At the MACE-MPA-0 (machine-learned potential) level, the Ge$_{2}$N$_{2}$O (010) surface (Cmc2$_{1}$) (film thickness 11.6 Å) shows a surface energy σ of 1.44 J/m^2.

Experimentally, Cu (Fm-3m) has a mean surface energy of 1.65 J/m² (solid-vapor). According to PET-OMat-S (machine-learned potential), the (111) surface of Cu (Fm-3m) (4.1 Å film) has a surface energy σ of 1.44 J/m^2.

At the PBEsol level, the In$_\text{Al}^{×}$ defect (site 1 of 3) in Al$_{3}$InP$_{2}$Sb$_{2}$ (P1) (calculated in a cell of 32 atoms) shows a calculated largest gap near E$_{F}$ of 0.765 eV and a calculated E$_{LUMO}$ − E$_{HOMO}$ of 0.765 eV.

At the r2SCAN level, the (110) surface of AlN (F-43m) (9.3 Å film) (remark: doubtful: it includes the strain energy of another functional's geometry) shows a surface energy σ of 2.52 J/m^2.

At the PBE+D3(BJ) level, In4Ga12Te4SbSe11 (P3m1) (remark: doubtful: the moment doesn't fit the electron count, so bands are partly filled on this k-mesh) shows a maximum local spin moment of 0.038 μB.

According to PBEsol, the cadmium silicon diarsenide (11-20) surface (R3m) (film thickness 4.1 Å) has a surface energy σ of 0.29 J/m^2.

According to r²SCAN+D3(BJ)-ATM, the (10-10) surface of Bi2Se (P-3m1) (10.8 Å film) (remark: doubtful: it includes the strain energy of another functional's geometry) has a surface energy σ of 0.46 J/m^2.

According to SCAN, a neutral Sn vacancy in SnGe6C (P3m1) (32-atom cell) has an average DOS within approximately ±0.4 eV of the Fermi level of 0.171 states/eV per atom.

According to PBEsol, Ga$_{2}$In$_{2}$As$_{3}$Sb (Pmm2) has a volume of 26.8 Å³ per atom.

According to PBE+D3, a nanosheet of Sn$_{2}$S$_{3}$Se (Pm) (2-layer) (remark: doubtful) has an IP of 6.43 eV.

At the r²SCAN+rVV10 level, the Sb$_\text{Sn}^{×}$ defect in SnBiSbTe$_{4}$ (R3m) (28-atom host supercell, chemical potentials taken from the elemental phases) (remark: doubtful: it includes the strain energy of another functional's geometry) shows a formation energy E$_{f}$ of 1.00 eV.

According to PBE, the (010) surface plane of cobalt hafnium zirconium silicide (Co$_{4}$HfZrSi$_{4}$) (C2/m) (film thickness 3.7 Å) has an average DOS within approximately ±0.2 eV of the Fermi level of 0.884 states/eV per atom.